DFT results

With r2SCAN+D4, we obtain for Cd incorporated on the Tl sublattice in TlIn [R3̄m, #166] (25% Cd) a density of electronic states g(E) within roughly 0.4 eV on either side of the Fermi level of 0.423 states/eV per atom.